compound & method & remark & energy barrier for migration along [1$\bar{1}$00] of the pair formed by Zn on a Ru site and a Ru vacancy [eV] & energy barrier for migration along [11$\bar{2}$$\bar{6}$] of the pair formed by Zn on a Ru site and a Ru vacancy [eV] \\
\hline
Zn diffusion along the (11-21)[1-100] symmetric tilt grain boundary in hcp Ru & DFT (r2SCAN) & this method missed its lab check & 1.43 & 1.43 \\